Formula, Space group, Case, Theory, "Shift of the outer Cl atoms toward the vacuum, relative to the slab midplane [angstrom]"
NbCl4, C2/m, "(001) surface, ending in 2 Cl over Cl", r²SCAN+rVV10, 0.02